Simulation summary

We ran r²SCAN on SrNi2GeN (Cmcm) and found that its electric field gradient (EFG) V_zz at nitrogen nuclei is -1.16 ×10²¹ V/m², its asymmetry parameter η of the N EFG tensor is 0.34, its N NQCC (absolute value) is 0.571 MHz and its highest nuclear quadrupole resonance frequency of nitrogen is 0.476 MHz.
We ran r2SCAN+rVV10 on TaWTe4 (Pmn21) and found that its electric field gradient (EFG) V_zz at tantalum nuclei is -10.9 ×10²¹ V/m², its asymmetry parameter η of the Ta EFG tensor is 0.31, its Ta NQCC (absolute value) is 833 MHz, its highest nuclear quadrupole resonance frequency of tantalum is 177 MHz, its electric field gradient (EFG) V_zz at tungsten nuclei is -16.2 ×10²¹ V/m² and its asymmetry parameter η of the W EFG tensor is 0.94.